At the PBEsol (partly with r2SCAN force constants) + T-matrix level, In on Si's site in 4H-SiC [P63mc] (4H polytype, hexagonal (h) Si site, charge -1) (remark: not checked against measurements; the defect's scattering is probably a little low; a charged defect's resonance can depend on the cell's size; from a small supercell, whose images affect the defect strongly) shows a lowest-lying phonon scattering resonance frequency, phase-shift derived, sharp or broad of 4.3 THz. According to HSE06 (partly with r2SCAN force constants) + T-matrix, Sb at the Zr position (Sb_Zr) in monoclinic ZrO2 [#14] (charge state +1) (remark: not checked against measurements; the defect's scattering is probably a little low; a charged defect's resonance can depend on the cell's size; the host's anharmonic force constants fit less well than usual) has a lowest-lying phonon scattering resonance frequency, phase-shift derived, sharp or broad of 6.5 THz.